Calculated properties

formula & symmetry & case & theory & electron affinity χ [eV] \\
\hline
Mo2FeS4 (10-1) & C2/c & outermost layer 2 S, subsurface S, from the bulk band edges & r²SCAN & 4.51 \\